Calculated properties

rev-vdW-DF2 run on decomposition of adsorbed cyclo[CH(O)CH₂CH₂CHCHCH₂CH₂CH] to adsorbed 1,5-cyclooctadiene and adsorbed O on Rh(211), cod: 1,5-cyclooctadiene (remark: not checked against measurements) finished: reaction energy for separately adsorbed reactants and products = -0.75 eV
PBEsol on HSE06 geometries run on monoclinic hafnium dioxide, interstitial iron (Feᵢ), charge 0, spin 1, about C1 symmetry, nucleus: O with 3 Hf at 2.06 to 2.18 Å, 2.52 Å from the atom with the most spin finished: ¹⁷O hyperfine coupling (A_xx + A_yy + A_zz)/3 = -12.9 MHz, axial component of the ¹⁷O hyperfine tensor, (A∥ − A_iso)/2 = -3.02 MHz, ¹⁷O quadrupole coupling constant = 1.52 MHz, Voronoi spin population of the atom = 0.033 electrons
B2GP-PLYP-D3(BJ)//ωB97X-D3(BJ) run on the gas-phase dissociative electron attachment e⁻ + Hf(NMe2)3(OiPr) → Hf(NMe2)2(OiPr) + NMe2⁻ (remark: not checked against measurements) finished: minimum energy thermochemically required for the reaction at 0 K = 3.69 eV
r²SCAN run on Si at the Σ11 (113)[1-10] symmetric tilt grain boundary in fcc Cu, substituting for Cu, 4.72 solute atoms per nm² finished: minimum Si-Cu distance = 2.37 Å, silicon solute charge by Bader partitioning = 0.11 e, Δδ_n (normal expansion, relative to clean GB) = 0.04 Å